{"compound": "4H-SiC", "system": "interstitial gold atom (Au(i)), 4H polytype, +1 charge state, Si site with 4 C neighbors at 1.89–1.90 Å", "method": "DFT (r2SCAN)", "remark": "such values missed their lab check; the frozen core may make Si's shifts 10 to 20% too large", "initial-state shift in Si 2p core-electron binding energy (ΔCEBE) from its perfect-crystal value, for a single atom 1.1 Å from the defect center [eV]": 1.96, "Si 2p BE(defective) − BE(pristine), initial state only, 3-atom mean for the lower-valued of 2 kinds of site at 2.8 Å from the defect centre [eV]": 0.89, "initial-state chemical shift of the silicon 2p binding energy, referenced to the perfect lattice, for the atom with the higher value of 2 distinct kinds lying 2.8 Å from the centre of the defect [eV]": 0.93, "Si 2p BE(defective) − BE(pristine), initial state only, 2-atom mean for the lower-valued of 2 kinds of site at 3.7 Å from the defect centre [eV]": -0.10, "initial-state chemical shift of the silicon 2p binding energy, referenced to the perfect lattice, for the atom with the higher value of 2 distinct kinds lying 3.7 Å from the centre of the defect [eV]": 1.11, "initial-state shift in Si 2p core-electron binding energy (ΔCEBE) from its perfect-crystal value, for a single atom 3.9 Å from the defect center [eV]": -0.06}
{"compound": "crystalline Os3(CO)9Se2", "system": "P-1 molecular crystal with 2 formula units in the primitive unit cell", "method": "r²SCAN+rVV10//rev-vdW-DF2", "remark": "the same calculation in rev-vdW-DF2 missed its lab check on differences between like compounds; melting and decomposition are ignored", "decadic logarithm of the saturation pressure p_sat in Pa at 25 °C": -4.3, "decadic logarithm of the saturation pressure p_sat in Pa at 50 °C": -2.6, "decadic logarithm of the saturation pressure p_sat in Pa at 100 °C": 0.2, "decadic logarithm of the saturation pressure p_sat in Pa at 150 °C": 2.3, "sublimation temperature at 1 Torr vapor pressure [K]": 417}
{"compound": "hexagonal Ti5Si3", "space_group": "P6_3/mcm, no. 193", "system": "pair made of a titanium vacancy and an interstitial carbon atom (V(Ti)–C(i)), Ti vacancy at the 6g site", "method": "r²SCAN + defect scattering theory", "remark": "not checked against measurements; only the initial slope, as a whole at.% may add far less; probably only metastable against splitting into two defects", "isotropic average of the dilute-limit defect resistivity per at.% [μΩ cm per at.%]": 101, "a-axis residual resistivity per atomic percent in the dilute limit [μΩ cm per at.%]": 128, "c-axis residual resistivity per atomic percent in the dilute limit [μΩ cm per at.%]": 47.1}
{"compound": "*CH3C(CH2)NCCHN → *CH3C(CH)NCCHN + *H on the Co/Si-terminated CoSi2(110) facet", "method": "rev-vdW-DF2", "remark": "not checked against measurements", "ΔE of reaction with adsorbates at infinite separation [eV]": -0.07}